Calculated properties

Formula  Symmetry  Theory  Formation enthalpy [eV per atom]
C8 Cs1 Te1  #12  r2SCAN+rVV10  -0.15
Bi8 Ni4 Pb4 Tl1  #6  r2SCAN  0.00